Computed values

orthorhombic Mn$_{3}$B$_{4}$ (Immm), 16 GPa
functional: r²SCAN
net spin moment: 0.94 μB/atom